DFT results

InAlN2 [P3m1], -1% (0001) biaxial strain; PBE+D3; average volume per atom: 12.8 Å^3/atom